{"compound": "c-indium(III) oxide", "system": "vacancy on the In sublattice, charge 0, spin 1/2, on the In site with 6 O at a mean 2.19 Å, about C2 symmetry, nucleus: In with 6 O at 2.13 to 2.47 Å, 2.47 Å from the atom with the most spin, mean of 2 alike", "method": "PBEsol on HSE06 geometries", "remark": "the isotropic part lacks core polarization", "isotropic hyperfine coupling constant a_iso for ¹¹⁵In [MHz]": -36.8, "¹¹⁵In anisotropic HF coupling A_aniso (A∥ = A_iso + 2A_aniso) [MHz]": 0.71}
{"compound": "monoclinic IGZO (InGaZnO4)", "space_group": "P2/m", "system": "complex formed by the F interstitial and Ga-site Al, Ga and Zn ordered in rows, charge 0, spin 1/2, about C1 symmetry, nucleus: In with 6 O at 2.14 to 2.25 Å, 4.94 Å from the atom with the most spin", "method": "DD-PBE0 on HSE06 geometries", "remark": "the isotropic part lacks core polarization", "isotropic hyperfine coupling constant a_iso for ¹¹⁵In [MHz]": -6.06, "¹¹⁵In anisotropic HF coupling A_aniso (A∥ = A_iso + 2A_aniso) [MHz]": 0.24}